First-principles data

At the PBEsol level, YZr₅In₆ (space group Immm) shows an average DOS within approximately ±0.4 eV of the Fermi level of 0.725 states/eV per atom, a Voigt–Reuss–Hill shear modulus of 47.34 GPa, a Young's modulus (Voigt–Reuss–Hill average) of 121.8 GPa, a ν_VRH of 0.287, a polycrystalline longitudinal sound velocity of 4.499 km s⁻¹ and a speed of sound (shear waves, polycrystal) of 2.460 km s⁻¹.